| Compound | Case | Functional | Remark | Workfunction [eV] |
|---|---|---|---|---|
| InBiPBr | sheet, two layers, turned 180°, Bi over P | PBE+D3 | doubtful | 5.01 |